First-principles data

* reaction CH₃OH* + O* → CH₃O* + OH* on the Mo(321) surface: rev-vdW-DF2 (remark: this method missed its lab check; a lower minimum lies just before the saddle; no saddle was found on the path; the top lies below the separated reactants or products) energy of the proposed path's top above the separately adsorbed reactants -0.10 eV
* AlF₃ + CH₃CH(CH₃)OH → Al(CH₃CH(CH₃)O)F₂ + HF (protonolysis, gas phase): collision-limit rate theory on ωB97M-V//ωB97X-D3(BJ) (remark: this method missed its lab check on rates; no saddle was found, and the real rate may be far lower; the pair may be trapped as a complex) log10 of an upper bound on the rate constant in cm³ molecule⁻¹ s⁻¹ (100 °C, high-pressure limit) -15.7, log10 of an upper bound on the rate constant in cm³ molecule⁻¹ s⁻¹ (200 °C, high-pressure limit) -14.6, log10 of an upper bound on the rate constant in cm³ molecule⁻¹ s⁻¹ (300 °C, high-pressure limit) -13.9, log10 of an upper bound on the rate constant in cm³ molecule⁻¹ s⁻¹ (400 °C, high-pressure limit) -13.4
* single Na atom on free-standing ML h-BN with an N-rich 5-7 tilt grain boundary (N-N bonds, misorientation 21.8°): r²SCAN+rVV10 (remark: this method missed its lab check) binding energy (at its deepest site, against the free atom, positive if bound) 0.17 eV, energy relative to the free atom (at the transition state for passing through) 5.03 eV, energy relative to bulk Na (at its deepest site) 0.96 eV, energy relative to bulk Na (at the transition state for passing through) 6.17 eV, energy relative to an adatom on the pristine sheet (at its deepest site) -0.03 eV, energy relative to an adatom on the pristine sheet (at the transition state for passing through) 5.17 eV
* an antiparallel bilayer of PtSe2 sliding from AbC AcB to AbC BaC stacking, at -4% biaxial strain, sites lettered from the bottom, anions in capitals: DFT-LDA (remark: the same calculation in r2SCAN+rVV10 missed its lab check) width of a shear domain wall (Frenkel-Kontorova model) 2.46 nm